La₈SnSb₅ (space group I4̄) by r2SCAN+rVV10 -> V_zz(Sn) 3.88 ×10²¹ V/m², tin electric field gradient (EFG) asymmetry parameter 0.00